First-principles data

We ran HSE06 on the (110) surface plane of VPd2Ag (#123) (9.8 Å thick) and found that its workfunction is 4.40 eV.

When the (110) surface plane of Rh4PtAl5 (#123) (6.2 Å thick) is calculated with PBEsol, the workfunction is 4.88 eV.

When a two-dimensional (2D) nanosheet of KOsOCl4 (#12) (1L nanosheet) is calculated with HSE06+D3(BJ), the workfunction is 7.22 eV.

We ran PBEsol on the (100) surface of BaRu2Ge2 (Fddd) (11.0 Å film) and found that its workfunction is 3.81 eV.

We ran r2SCAN on a slab model of the (110) surface of MgMnRhPt (~9 Å thick, outermost Mg replaced by Zn) and found that its workfunction is 4.63 eV.

We ran OFR2 on the (010) surface plane of TiW2NbO8 (#35) (10.3 Å thick) and found that its workfunction is 3.94 eV.

We ran r2SCAN on the (10-11) surface plane of Fe7Pt6 (#166) (8.1 Å thick) and found that its workfunction is 4.75 eV.

When the (11-20) surface of Zr3Ta2AlC2 (P3m1) (4.7 Å film) is calculated with MGGAC, the workfunction is 3.54 eV.

When the (101) surface of Ca3Ag2Zn (P4/mmm) (13.8 Å film) is calculated with rev-vdW-DF2, the workfunction is 3.32 eV.

We ran HSE06 on the (10-11) surface plane of GaSb (gallium(III) antimonide) (#166) (11.1 Å thick) and found that its workfunction is 4.53 eV. Experimentally, GaSb (zincblende, F-43m) has a work function of 4.76 eV.

When the (10-11) surface plane of Ag6Cu (#148) (14.2 Å thick) is calculated with r2SCAN, the workfunction is 4.12 eV.

When a neutral antimony-on-tellurium antisite (3-fold site) in a sheet of ordered BiSbSe1.5Te1.5 (calculated in a cell of 20 atoms) is calculated with PBEsol (remark: doubtful), the workfunction is 5.17 eV.

When the (100) surface plane of LaNbMnGe2 (#119) (4.0 Å thick) is calculated with BEEF-vdW, the workfunction is 3.84 eV.

We ran HSE06 on a slab model of the (110) surface of Nb4W3Mo4 (thickness ≈ 9 Å, indices referred to the ordered cell, Cr substituted for the outermost W) and found that its workfunction is 4.13 eV.

We ran HSE06 on the (100) surface plane of ScRh2Si2 (#139) (7.9 Å thick) and found that its workfunction is 4.42 eV.

When the (110) surface of TaMnCo2 (Fm-3m) (8.3 Å film) is calculated with r2SCAN, the workfunction is 4.75 eV.

We ran r2SCAN+SOC on the (001) surface plane of WSTe (#216) (15.2 Å thick) and found that its workfunction is 4.71 eV.

When the (110) surface of UCo (I213) (4.4 Å film) is calculated with PBEsol, the workfunction is 3.54 eV.

When the (100) surface plane of La3Ir (#62) (3.7 Å thick) is calculated with HSE06, the workfunction is 2.54 eV.

We ran PBEsol on the (110) surface of AuCu (Pm-3m) (6.5 Å film) (remark: doubtful) and found that its workfunction is 5.06 eV.

We ran r2SCAN on the (100) surface plane of HfAu5 (#12) (13.2 Å thick) and found that its workfunction is 4.96 eV.

When a slab model of the (001) surface of Pd2Al (~15 Å thick, outermost Pd replaced by Ag) is calculated with PBEsol, the workfunction is 4.45 eV.

When the (001) surface plane of Pt2NiCu3 (#141) (11.0 Å thick) is calculated with r2SCAN, the workfunction is 5.26 eV.

We ran SCAN+rVV10 on the (110) surface plane of Co2AlSi (#123) (3.8 Å thick) (remark: doubtful) and found that its workfunction is 4.93 eV.

We ran r2SCAN on the (101) surface plane of V8W (#139) (8.5 Å thick) and found that its workfunction is 3.90 eV.

When the (100) surface of IrAl3 (P42/mnm) (9.8 Å film) is calculated with r2SCAN+D3(BJ), the workfunction is 4.55 eV.

We ran r2SCAN on the (001) surface plane of Ta2WC3 (#139) (19.8 Å thick) and found that its workfunction is 3.86 eV.

When a (110) film of La3Zn2Al (about 13 Å thick, with Cd for the outermost Al) is calculated with PBEsol, the workfunction is 3.16 eV.

We ran vdW-DF3-opt2 on the (101) surface plane of TiNb4Ge3 (#140) (11.2 Å thick) and found that its workfunction is 4.35 eV.

When the (001) surface plane of Hf2Ir (#139) (20.8 Å thick) is calculated with r2SCAN, the workfunction is 4.29 eV.

When the (100) surface plane of YRh2Zn4 (#136) (11.0 Å thick) is calculated with BEEF-vdW, the workfunction is 4.28 eV.

When the (11-20) surface plane of Ta2Nb2CN (#156) (9.3 Å thick) is calculated with r2SCAN, the workfunction is 3.50 eV.